Simulation summary

crystal & symmetry & method & result \\
\hline
Sc4Pt3Au & R-3m & r2SCAN & wavelength of the dip in reflectivity 440 nm; reflectance at the dip minimum 17 % \\
Np$_3$(SH)S$_5$ & Cmc2$_1$ & r2SCAN & plasma frequency ω$_p$ 0.80 eV; r.m.s. Fermi speed 1.11 ×10⁵ m/s; ρλ 92.2 ×10⁻¹⁶ Ω m²; lowest free-carrier plasma energy 0.17 eV; ħω_p (max) 1.08 eV; electrical resistivity times electron mean free path (ρ·λ) for transport along the best axis 46.6 ×10⁻¹⁶ Ω m² \\
LaAg$_2$Zn$_2$ & I4/mmm & r2SCAN & Zn–Zn nearest-neighbor distance 2.52 angstrom; shortest Ag–Zn bond length 2.65 angstrom; shortest La–Zn bond length 3.30 angstrom \\
KVH$_2$Cl$_8$ & P$\bar{1}$ & r2SCAN+rVV10 & shortest H–Cl bond length 1.31 angstrom; shortest V–Cl bond length 2.25 angstrom; shortest K–Cl bond length 3.10 angstrom \\